Calculated properties

[r²SCAN+rVV10] a-SiO2 with a surface OH coverage of 4.1 per nm², HfI4 adsorbed on a full inhibitor layer of bis(dimethylamino)dimethylsilane (bound by SiMe2(NMe2)2 + H* → SiC4H12N* + C2H7N; 2.1 per nm²), less one molecule per cell,, supercell area of 1.45 nm² (remark: not checked against measurements; one patch of a glass that a learned potential made; the reference layer relaxed to a lower form; the slab has a lower form): molecular adsorption energy (negative if bound) = -0.82 eV